Computed values

W₃Mo₂S₅Se₅ [Cm], neutral missing S atom (site 1 of 5), relative to the pure elements, supercell of 30 atoms / PET-OMat-S+D3(BJ) (machine-learned potential) / formation energy: 3.56 eV
ordered Hf₀.₅Ti₀.₅S₂, Nb atom occupying a Hf lattice site in a sheet, 1-in-6 replacement / mBEEF (remark: doubtful: it includes the strain energy of another functional's geometry) / substitution energy: 2.25 eV
ζ-Nb₂O₅, Rh atom occupying a Nb lattice site, 1-in-8 replacement / HSE / calculated widest gap near the Fermi level: 1.961 eV / calculated gap between filled and empty levels: 1.961 eV / net spin moment of the cell: 2 μB / largest spin moment on one atom: 0.805 μB; vs lab value: undoped Nb2O5 (amorphous): band gap 3.4 eV
Pt₄Ni₃Ga [C2/m], neutral missing Ga atom, relative to the pure elements, supercell of 32 atoms / HSE (remark: doubtful: it includes the strain energy of another functional's geometry) / formation energy: 2.33 eV
MnSnSb₂O₈ [Cmmm], (0 1 0) facet, t_film = 6.8 Å / LDA (remark: not the ground state; doubtful) / work function: 6.20 eV
BaSrMg2Si2 [P4mm], neutral Mg-on-Ba antisite, 24-atom cell / r²SCAN / density of states within about 0.4 eV of the Fermi level: 0.122 states/eV per atom
LuF₃ [Pm3̄m], neutral missing Lu atom, periodic cell with 32 atoms / r²SCAN / net spin moment of the cell: 3 μB / largest spin moment on one atom: 0.472 μB
TaNbCSe₂ [Cm] / r2SCAN-L (remark: doubtful: it includes the strain energy of another functional's geometry) / energy of mixing from Nb2CSe2 and Ta2CSe2 in the R-3m structure: -4.331 meV/atom
W₃VS₄Te₄ [P3m1], As atom occupying a Te lattice site (site 2 of 4), 1-in-16 replacement / r2SCAN+D3(BJ) / substitution energy: 0.35 eV
Mo₄Ni₃ [Cmmm], Fe atom occupying a Mo lattice site (15-fold site), 1-in-16 replacement / r²SCAN / spin polarisation near the Fermi level: -4.66 % / net spin moment of the cell: 8.347 μB / largest spin moment on one atom: 3.056 μB
In₄AlN₃P₂ [R3m], (112̄0) facet, t_film = 3.7 Å / PET-OMat-S (machine-learned potential) / surface energy: 0.32 J/m²
Ba₃Cu₂Si₄ [C2/m] / PET-OMat-S (machine-learned potential) / formation energy: -0.35 eV per atom
NaBa₃SrTa₃O₁₂ [R3̄m] / r2SCAN+rVV10 (remark: doubtful: the cell and its end members may not have kept one structure) / energy of mixing from NaBa4Ta3O12 and NaSr4Ta3O12 in the Im-3m structure: 1.968 meV/atom
LaCuZnGa2 [I-4m2], (100) surface, 6.4 Å film / LDA (remark: doubtful: it includes the strain energy of another functional's geometry) / surface energy: 1.47 J/m²
K4AuCuAsP [Cm] / r²SCAN / density: 3.929 g/cm³ / mean distance to the nearest neighbour: 2.820 Å / lattice constant a: 7.547 Å / lattice constant b: 9.895 Å / lattice constant c: 5.918 Å / β of the conventional cell: 91.28 °
Pt₃CuAl₂ [P4/mmm] / LDA / density of states within about 0.4 eV of the Fermi level: 0.311 states/eV per atom
KHSe₃ [P1̄], (0 0 1) facet, t_film = 18.9 Å / PET-OMat-S (machine-learned potential) / surface energy: 0.11 J/m²
In₅Al₂As₄Sb₃ [Cm], neutral As on the Sb site (next to 4 In), periodic cell with 28 atoms / LDA / calculated gap between filled and empty levels: 0.000 eV
AgAu₃Cu₂Ga₄ [Amm2] / GGA-PBEsol (remark: doubtful: it relaxed to a cell whose proportions differ from the given one's by over 8%) / formation energy: -0.09 eV per atom
HfTiGe4 [C2/m], Ta substituting for Ti, 1 in 6 / r²SCAN / substitution energy: 0.27 eV
AgCu₅P [P4/mmm], Te atom occupying a P lattice site, 1-in-4 replacement / r2SCAN+D3(BJ)-ATM / density of states within about 0.4 eV of the Fermi level: 0.319 states/eV per atom
Sc₂CS [P6₃/mmc], (112̄0) facet, t_film = 6.8 Å / r²SCAN / ionization energy: 4.22 eV
Zr₄SnSe₁₀, neutral missing Se atom (site 1 of 5) in a sheet, relative to the pure elements, supercell of 30 atoms / HSE (remark: doubtful: it includes the strain energy of another functional's geometry) / formation energy: 2.77 eV
ZnMn₂Te₄ [I4₁/amd], Ga atom occupying a Zn lattice site, 1-in-4 replacement / r²SCAN / density of states within about 0.4 eV of the Fermi level: 0.347 states/eV per atom / spin polarisation near the Fermi level: 88.07 % / net spin moment of the cell: 32.96 μB / largest spin moment on one atom: 4.266 μB